First-principles data

DD-r2SCAN predicts that the Ag_{Ge} defect in argutite (germanium dioxide) (spin magnetic moments of 2 and 1 μB in charge states -1 and -2, respectively) (remark: such values missed their lab check) has an emission width at 0 K (hole capture at charge -2) of 0.60 eV.
HSE06 on r2SCAN geometries predicts that an interstitial Sc atom in OSG (SiCOH) with two methyl groups per three Si atoms (energetically preferred site of each cell, arithmetic mean over cells) (remark: not checked against measurements; the glass is a bond-switching model) has a transition level above valence band (+2/+1) of 2.80 eV and a transition level above valence band (+1/0) of 5.18 eV.
DFT (r2SCAN) predicts that an O atom (bonded to 1 Ga and 3 Zn; 2.49 Å from the defect) at interstitial H (charge -1; as H on metal; nearest metals Zn at 1.6 Å, Zn at 1.7 Å, Zn at 2.7 Å, Zn at 2.9 Å and Zn at 3.0 Å) in a-GaZnO (Ga:Zn = 1:5) (remark: not checked against measurements; a learned potential made the glass; usually not the lowest form at this charge; includes a lasting rearrangement of the glass; without the cell's charged background, about 0.2 eV higher per unit of positive charge; with the core hole its sign may differ) has an initial-state O 1s binding-energy shift (relative to its element's mean in the defect-free film) of 0.12 eV and an initial-state O 1s binding-energy shift (relative to the same atom without the defect) of -0.16 eV.
PBE0-D3(BJ) on r2SCAN+rVV10 geometries gives the reaction Ge-Se + HBr → Ge-Br + H-Se of one molecule with one Ge-Se bond in glassy GeSe2 (at a typical Ge–Se–Ge linkage of 102°, breaking bond 2.36 Å, target Ge bonded to 4 Se, leaving Se to 2 Ge) (remark: not checked against measurements; a learned potential made the glass) an energy of the molecule beside the bond before it reacts (relative to the free gas and the empty glass) of 0.46 eV.
harmonic transition-state theory on rev-vdW-DF2 predicts that the Al(C2H5)2(CH3O)* → Al(C2H5)(CH3O)* + C2H5* step on Al-terminated D0₂₃ ZrAl3(110) (remark: this method missed its lab check on barriers) has a log10 of the forward rate constant in s⁻¹ (200 °C) of 11.7, a log10 of the forward rate constant in s⁻¹ (300 °C) of 11.8, a log10 of the forward rate constant in s⁻¹ (400 °C) of 11.9, a log10 of the backward rate constant in s⁻¹ (300 °C, per site at unit coverages) of 9.3 and a log10 of the reaction probability per collision from the gas (300 °C) of 0.0.
LC-ωPBE-D3(BJ)/SMD//B3LYP-D4 gives the aqueous cleavage of the Si-O bond of Si(CH3)(OH)2-OSi(OH)3 (a cluster model of a low-k organosilicate) by H2F3⁻ (3 further explicit waters, etchant at 1 mol/L, associative path) (remark: this method missed its lab check; the change with temperature is unreliable) a log10 of the Eyring rate per bond in s⁻¹ (80 °C, 1 mol/L of etchant) of 1.1.
r2SCAN+rVV10 gives a shorted capacitor of polar (Pca21) Hf0.5Zr0.5O2 (001) between O-ended IrO2(100) electrodes (8 cation planes thick, ordered alloy, rutile IrO2 strained to fit the film, abrupt single-domain model, polarization counted from cubic fluorite, with 1 O added for each outermost cation at its top interface, polarized toward the top interface, at the interface that the polarization points toward) (remark: not checked against measurements; the film reconstructed here) a distance from the film's outermost cations to the electrode's first plane of 2.34 Å, a buckling of the electrode's first plane of 0.41 Å, a Bader charge of the nearer half of the electrode of 1.41 e/nm², a mean Bader charge of the film's outermost O of -0.97 e and a greatest height of the film's O beyond its outermost cations of 1.90 Å.
r2SCAN ΔSCF on r2SCAN+rVV10 geometries predicts that a C atom (in C16H40N4Ta, which has no bond to the surface; bonded to N and 3 C) of reacted Ta(NtBu)(NEt2)3 (turned into C16H40N4Ta (with H from the slab, with no bond to the surface)) on Ru(0001) fully covered with fcc-site H (θ = 0.63 nm⁻²) (remark: its lab check passed, but had no case like this; other products may be lower; the hole is probably overscreened in this small cell; a charge-transfer final state, so the main line may lie higher) has a core-level C 1s binding energy (from the Fermi level, calibrated to one measured line) of 287.58 eV.
RPBE//rev-vdW-DF2 gives N2H4* → NH2NH* + H* on acac-precovered Ir(111) (1.9 acac/nm²) (1.61 nm² cell, acac: acetylacetonate) (remark: the clean surface's cell may differ in width) an energy of the transition state less that on the clean surface, both relative to the gas of 0.27 eV.
RPBE predicts that intergranular diffusion of B along the Σ5 (310)[001] symmetrical tilt boundary in fcc Cu (remark: the same calculation in r2SCAN missed its lab check) has an energy of the substitutional B above the most stable state of B there of 0.79 eV and an energy of the interstitial B above the most stable state of B there of 0.00 eV.
r2SCAN on HSE06 geometries predicts that C on Ge's site next to N on Ge's site in diamond-cubic Ge (Fd-3m) (at the measured lattice, charge -2, spin 1/2, about C1 symmetry, nucleus: Ge with 4 Ge at 2.45 to 2.54 Å, 5.61 Å from the atom with the most spin) (remark: probably depends on the cell's size) has a net spin on the atom (in its Voronoi cell) of 0.065 electrons.
LAK on r2SCAN geometries predicts that an O atom (bonded to 2 In and 2 Zn; 1.83 Å from the defect) at interstitial H (charge +1; as a hydroxyl; nearest metals In at 2.6 Å, In at 2.6 Å, In at 2.7 Å, Zn at 2.8 Å and Zn at 2.9 Å) in a-InZnO (In:Zn = 2:1) (remark: such values missed their lab check; a learned potential made the glass) has a quadrupole coupling C_Q of ¹⁷O of -1.65 MHz.
r2SCAN molecular dynamics predicts that the recoil ejection of WO from the surface of (2×1) O overlayer of 0.5 ML coverage on W(110), O in threefold hollows (WO kicked as a unit along the outward surface normal, shared ligands included, bound by 10 W-W and 2 O-W bonds, W 1.20 Å below the topmost atom, 1.13 nm² supercell, T = 0 K, one 10.74 eV recoil trajectory) has a gain in potential energy (at 202.41 fs) of 9.42 eV, a gain in potential energy (at 268.41 fs) of 9.35 eV and a gain in potential energy (at 349.4 fs) of 9.72 eV.
DFT (r2SCAN) gives Zn2SnO4 (P4122) with W at 3.1×10²¹ cm⁻³ on 25% of Sn sites (periodic charge-neutral doping, pristine r2SCAN lattice constants, SOC not included) (remark: the same calculation in HSE06 missed its lab check; dopant states pin the Fermi level, so the carrier count is an estimate) a rise of the absorption edge (undoped host with as many electrons in rigid bands) of 0.475 eV, an optical effective mass (undoped host with as many electrons in rigid bands) of 0.316 m_e and a unscreened plasma energy (undoped host with as many electrons in rigid bands) of 0.971 eV.
RPBE//rev-vdW-DF2 gives CH2 on the Si-terminated IrSi(011) surface (axes b < a < c) with a precoverage of 7.6 Si per nm² (lateral cell area: 1.57 nm²) (remark: the same calculation in rev-vdW-DF2 missed its lab check on clean surfaces) a formation energy (against CH4(g) and H2(g)) of 0.16 eV and a change in adsorption energy from the clean surface (positive if weaker) of -1.00 eV.
binary-encounter-Bethe (BEB) theory on G0W0 levels//ωB97X-D3(BJ) gives gaseous BHFCl (name: chlorofluoroborane) (remark: not checked against measurements) an electron-impact ionization rate coefficient (Maxwellian electrons, kT = 2 eV) of 5.4e-17 m³/s, an electron-impact ionization rate coefficient (Maxwellian electrons, kT = 3 eV) of 6.5e-16 m³/s, an electron-impact ionization rate coefficient (Maxwellian electrons, kT = 5 eV) of 5.6e-15 m³/s and an electron-impact ionization rate coefficient (Maxwellian electrons, kT = 10 eV) of 3.6e-14 m³/s.